Simulation summary

Calculations on ZrSiC2 (P63mc) (+1% biaxial strain in the (0001) plane) with DFT-PBEsol yield an a-axis lattice constant of 3.319 Å, a lattice constant c of 11.18 Å, a density of 4.466 g/cm³, a mean NN distance of 1.977 Å, a shortest Si–neighbor distance in the first coordination shell of 1.897 Å and a maximum first-shell Si–neighbour separation r_max of 1.995 Å. With DFT-PBEsol, we obtain for PZT 50/50 (Pmm2) an a-axis lattice constant of 4.012 Å, a b-axis length of 7.941 Å, a lattice constant c of 4.264 Å, a density of 7.940 g/cm³ and a mean NN distance of 2.036 Å.